Simulation summary

Task: estimate the PBE0-D3(BJ) result for gaseous SnMe2(NH2)2.
Answer: dipole moment μ 0.71 D, E(HOMO) -6.58 eV, calculated frontier orbital energy gap 6.01 eV, zero-point vibrational energy (ZPVE) 320.8 kJ/mol, standard molar entropy at 298 K 410 J/(mol K) and harmonic wavenumber of the strongest infrared band 506 1/cm

Task: estimate the rev-vdW-DF2 result for an anti-aligned van der Waals bilayer of HfS2 with an AbC bottom layer and a CbA top layer (4 GPa out-of-plane compression, bottom-to-top site notation, anions capitalized) (remark: not checked against measurements; sensitive to the choice of valence shells).
Answer: H − H(AbC AcB) 183.23 meV per unit cell and interlayer spacing d (between the facing atomic planes) 3.099 Å

Q: What does r2SCAN with HSE06 band edges give for a Pt dopant on a Ga site (PtGa) in cubic GaAs (using elemental reference phases for the atomic chemical potentials) (remark: not checked against measurements)?
A: The defect formation enthalpy with the Fermi energy at midgap is 1.90 eV and the energetically most favorable charge state, Fermi level halfway between VBM and CBM is 0.00 e.

Task: estimate the ωB97M-V//PBE0-D3(BJ) result for the gas-phase reaction Ti(NHtBu)(OMe)3 → Ti(OMe)3 + NHtBu (remark: not checked against measurements).
Answer: bond strength as the dissociation enthalpy at T = 298 K 307.4 kJ/mol, ΔG (298 K, 1 bar) 240 kJ/mol, ΔG (500 K, 1 bar) 192 kJ/mol and ΔG (700 K, 1 bar) 145 kJ/mol

Task: estimate the PBEsol on r2SCAN+rVV10 geometries result for rutile TiO2 with 2 Sc_Ti and 1 V_O per 8-f.u. cell (most stable candidate in the search, (101) layer of P1 symmetry locked in plane to the IrO2 lattice, rutile prototype axes) (remark: this method missed its lab check).
Answer: a-axis high-frequency permittivity ε∞ 5.98, ε^∞_bb 5.78 and c-axis electronic dielectric constant 6.48

Task: estimate the rev-vdW-DF2//r2SCAN+rVV10 result for the reaction GeH4 → GeH3* + H* on amorphous HfO2 film surface with an areal OH density of 6.7/nm² (1.19 nm² surface unit cell) (remark: r2SCAN+rVV10 missed its lab check on barriers; one patch of a glass that a learned potential made).
Answer: Ea from the adsorbed state 1.45 eV and apparent barrier (transition state vs. separated reactants) 1.14 eV

Task: estimate the PBE0-D3(BJ)/SMD//B3LYP-D4 result for the aqueous cleavage of the Si-O bond of Si-OH at a corner of the cage Si4O6, whose other corners bear H (a cluster model of SiO2) by F⁻ (1 M etchant, 3 more waters treated explicitly, associative channel) (remark: this method missed its lab check).
Answer: relative Gibbs energy of the pre-reactive complex (25 °C, separated reactants as zero) 8.9 kJ/mol, ΔG_TS1 relative to the sum of the isolated reactants (Si–F bond making, T = 25 °C) 39.1 kJ/mol, Gibbs free energy of the first intermediate (adduct) relative to the separated reactants at 25 °C 2.9 kJ/mol, ΔG of TS2 vs. separated reactants (Si–O formation, 25 °C) 27.5 kJ/mol, relative Gibbs energy of the adduct INT2 (25 °C, separated reactants as zero) 20.8 kJ/mol and Gibbs free energy of TS3 (3 H transfers) relative to the separated reactants at 25 °C 46.8 kJ/mol

Task: estimate the ωB97M-V/SMD//B3LYP-D4 result for the second transition state in the aqueous cleavage of the Si-Si bond of SiH2(OH)-Si(SiH3)(GeH3)2 (a cluster model of SiGe) by F⁻ (3 further explicit waters, etchant at 1 mol/L, associative path; at this point: Si-Si breaks).
Answer: Si-Si WBO (bond to leaving group) 0.55, central Si atomic charge (IAO) 1.18 e and partial charge on the leaving silicon from intrinsic atomic orbital analysis -0.24 e

Task: estimate the RPBE//rev-vdW-DF2 result for the reaction Ni(acac)2* → Ni(acac)* + acac* on Al/Ni-terminated NiAl(110) precovered with 1.8 acac per nm² (1.64 nm² cell, acac: acetylacetonate) (remark: DFT didn't follow the whole path; the clean surface's value is doubtful; it binds differently on the clean surface).
Answer: transition-state destabilization relative to the clean surface, both energies referenced to the gas (positive = less stable) 1.35 eV

Q: What does r2SCAN+rVV10 give for tricarbonyl(1,3-cyclohexadiene)ruthenium adsorbed on a full inhibitor layer of acetylacetone (enol) (bound by Hacac → C5H7O2* + ½ H2; 3.4 per nm²) on clean TiN(100) surface (1.78 nm² surface unit cell) (remark: not checked against measurements; its electronic state is in doubt)?
A: The molecular adsorption energy (negative if bound) is -0.55 eV.

Q: What does RPBE give for NiSi (Pnma) (MnP-type structure, axes b < a < c, in shear on (100) along [010], other stresses relaxed) (remark: not well converged with the k-mesh, so an early peak may not be real)?
A: The Cauchy shear stress τ under 1.4% shear deformation is 1.66 GPa, the Cauchy shear stress τ under 3.5% shear deformation is 4.10 GPa, the Cauchy shear stress τ under 7% shear deformation is 7.92 GPa, the Cauchy shear stress τ under 8.8% shear deformation is 9.64 GPa and the Cauchy shear stress τ under 9.6% shear deformation is 10.4 GPa.

Q: What does r2SCAN give for an O atom (bonded to 2 Ga and 2 Zn at 1.94 to 2.08 Å) in InGaZnO4 in the amorphous phase (defect-free quenched configuration #6) (remark: such values missed their lab check; a learned potential made the glass)?
A: The ¹⁷O quadrupole coupling C_Q (eQV_zz/h) is -1.87 MHz and the quadrupolar asymmetry parameter ηQ is 0.14.

Q: What does r2SCAN+rVV10 give for SiBr4 on clean CoSi2(111) with a Si-Co-Si trilayer termination (associative (non-dissociative) adsorption at 0.91 nm⁻²) (remark: at best metastable, as a reacted form is lower in r2SCAN+rVV10)?
A: The net Bader charge of the adsorbate is -0.03 e and the adsorbate-induced work function change is -0.15 eV.

Task: estimate the ωB97M-V/SMD//B3LYP-D4 result for the aqueous cleavage of the Si-Si bond of SiH2(OH)-SiF3 (a cluster model of silicon) by HF (3 further explicit waters, etchant at 1 mol/L, associative path) (remark: this method missed its lab check).
Answer: electronic energy of the reactant complex relative to the isolated reactants -31.1 kJ/mol, electronic energy of TS1 (Si–F bond formation and 2 H transfers) relative to the separated reactants -26.7 kJ/mol, first-intermediate (adduct) electronic energy relative to the free reactants -45.1 kJ/mol, electronic energy of TS2 (Si–Si bond cleavage) relative to separated reactants -32.0 kJ/mol, relative electronic energy of the second intermediate (bond cleaved, new group at the center, separated reactants set to zero) -44.9 kJ/mol and electronic energy of the third transition state relative to the separated reactants (Si-O forms and H transfer) -26.3 kJ/mol

Q: What does r2SCAN+rVV10 give for the reaction H2O(g) → O(surface) + H2(g) on initially bare Al(111), after adsorbing 4.8 O per nm² (0.83 nm² cell) (remark: this method missed its lab check)?
A: The integral reaction energy at this coverage, averaged from zero coverage is -2.34 eV.

Task: estimate the transition-state theory on PBE0-D3(BJ) result for the gas-phase reaction TeBr2 + NH3 → TeBr(NH2) + HBr (remark: not checked against measurements; the barrier from the reactants' complex may be much higher).
Answer: log10(k′/s⁻¹), with k′ the pseudo-first-order rate constant at 100 Pa co-reactant and 200 °C -8.5, log10(k′/s⁻¹), with k′ the pseudo-first-order rate constant at 100 Pa co-reactant and 300 °C -6.5 and log10(k′/s⁻¹), with k′ the pseudo-first-order rate constant at 100 Pa co-reactant and 400 °C -5.2

Task: estimate the HSE06 result for interstitial Cr (Cr(i)) in α-GeSe (remark: a lower state may be missing; this method missed its lab check on levels).
Answer: zero-phonon transition energy for electron capture by the q = +2 defect 0.77 eV

Task: estimate the rev-vdW-DF2 result for cyclo[C(C(CH3)2)CHCHC(CH3)CHCH](ads) on Ru(10-11) (remark: this method missed its lab check).
Answer: formation energy relative to CH4(g) and H2(g) 5.75 eV

Q: What does a mean-field microkinetic model on r2SCAN+rVV10//rev-vdW-DF2 (worse than guessing on published processes) give for thermal ALD of iridium on Ir(111) with Ir(CH2CHCH2)3 as the precursor, followed by O2 and then NH3 (doses: 10 Pa for 2 s then 100 Pa for 10 s then 100 Pa for 10 s, with 5 s purges) (remark: this model missed its lab check; the precursor already loosens a ligand as it lands; the model has no sink for the precursor's carbon, so any that stays limits growth; no sign that the precursor is stable)?
A: The atomic layer deposition window, upper temperature (scanned 50–400 °C) is 300 °C.

Q: What does RPBE//rev-vdW-DF2 give for SiH3SiHSiH3 adsorbed on the Si-terminated (112) surface of tetragonal MoSi2 precovered with Si at 16.9 nm⁻² (1.24 nm² surface supercell) (remark: the same calculation in rev-vdW-DF2 missed its lab check on clean surfaces; the surface itself rearranges; the layer rearranges into a lower form than its reference; the layer has a lower arrangement that the search missed)?
A: The formation energy relative to SiH4(g) and H2(g) is -0.04 eV and the ΔE_ads relative to the clean surface (positive = weaker adsorption) is 0.23 eV.

Task: estimate the r2SCAN-D4/SMD//B3LYP-D4 result for the oxidation of the Ge-Sn bond in the GeSn cluster model GeH3-SnH3 by aqueous peracetic acid (3 additional explicit water molecules, 1 M etchant, single-step oxidation) (remark: this method missed its lab check).
Answer: relative Gibbs energy of the pre-reactive complex (25 °C, separated reactants as zero) 24.2 kJ/mol, free energy of activation (ΔG‡) measured from the separate reactants for rupture of the Ge-Sn and O-O bonds to give new Ge-O and Sn-O bonds at 25 °C 80.6 kJ/mol and product-complex free energy at 25 °C, referenced to the free reactants -333.4 kJ/mol

Task: estimate the RPBE//r2SCAN+rVV10 result for the reaction C2H4(g) → C2H4* (addition to dangling bonds; one C atom bonds to the bare site) at a bare C atom on otherwise H-covered diamond(001)-2×1 (neighbouring C site occupied by H, cell area 1.01 nm²) (remark: r2SCAN+rVV10 missed its lab check on barriers).
Answer: activation barrier from the adsorbed state 0.35 eV, apparent activation energy (TS relative to the separated reactants) 0.50 eV, reverse barrier height Eb,rev 0.75 eV and energetic span δE, max(Ej − Ei) with state j after state i 0.50 eV

Task: estimate the HSE06 + Boltzmann transport with a constant relaxation time result for intermetallic PdHg (P2_13, no. 198) (at the r2SCAN equilibrium geometry) (remark: the same calculation in r2SCAN missed its lab check on Hall coefficients for a constant mean free path).
Answer: ordinary RH at 295 K (low-field limit, negative if electron-like) -0.215 ×10⁻¹⁰ m³/C

Task: estimate the HSE06 result for the In vacancy (VIn) in zincblende InP (F-43m, no. 216) (charge -2, spin 1/2, about C3v symmetry, nucleus: P with 3 In at 2.51 to 2.53 Å, 4.0 Å from the atom with the most spin, mean of 3 alike).
Answer: integrated spin magnetization in the atom's Voronoi volume 0.017 electrons, local s-channel spin population (PAW-sphere projection) 0.002 electrons and atomic p spin population ρp (PAW sphere) 0.008 electrons